r2SCAN on r2SCAN+rVV10 geometries predicts that a C atom (bonded to 3 H and C; C-C 1.50 Å) of intact adsorbed AlMe2(OiPr) on amorphous SiO$_{2}$ surface with Si-CH$_{3}$ species at an areal density of 4.1 nm⁻² (surface coverage 0.69 nm⁻²) (remark: one small patch, and a learned potential made the glass) has a Bader effective charge of carbon in the ground state of -0.01 e, a q$_{Bader}$(C) with the core hole (hole charge included) of -1.15 e and a Bader electrons gained by the adsorbate upon core-hole creation (overestimates the charge transfer) of 0.09. r2SCAN on r2SCAN+rVV10 geometries gives a C atom (in C2H6N; bonded to 3 H and N, and to Ru of the surface) of reacted Sn(NMe2)4 (split into C6H18N3Sn (on Al and Ru) and C2H6N (on Al and Ru)) on clean RuAl(110) slab (surface coverage 1.00 nm⁻²) (remark: other products may be lower) a Bader effective charge of carbon in the ground state of 0.34 e, a q$_{Bader}$(C) with the core hole (hole charge included) of -0.77 e and a Bader electrons gained by the adsorbate upon core-hole creation (overestimates the charge transfer) of 0.60.